crystal, space group, functional, remark, formation enthalpy [eV atom⁻¹]
trigonal MgO3Zn2, No. 164, MACE-MPA-0 (machine-learned potential), -, -1.9
L12-ordered CrPt3, -, HSE06, -, -0.3
monoclinic Pt2S2SnTe4, No. 12, rVV10, -, -0.4
hexagonal ordered Mo0.4W0.6N, No. 187, r²SCAN, -, -0.3
Zn2Ge2PAs3, C2, PBEsol+D3(BJ), -, -0.1
rhombohedral AlGaMg3S6, No. 160, LDA, doubtful: it includes the strain energy of another functional's geometry, -1.2
Ca4BiTe2I, I4/mmm, r²SCAN, -, -1.7
rhombohedral BaCl6Ni, No. 166, HSE06, -, -1.3
MgLaZnIn, F-43m, GGA-PBEsol, -, -0.3
monoclinic ordered AgBS0.5TeSe0.5, No. 5, r²SCAN, -, 0.0
tetragonal IrRhW2, No. 139, RPA@r2SCAN, -, -0.2
tetragonal GaGeTi4, No. 123, HSE06, doubtful: it includes the strain energy of another functional's geometry, -0.5
Al5NAsP2Sb, Cm, HSE06, -, -0.6
In2AlGaPAs3, Cm, r²SCAN, -, -0.5
hexagonal Au2InScSi2, No. 187, SCAN, doubtful: it includes the strain energy of another functional's geometry, -0.5
rhombohedral C2O6RbSc, No. 148, mBEEF, doubtful: it includes the strain energy of another functional's geometry, -2.4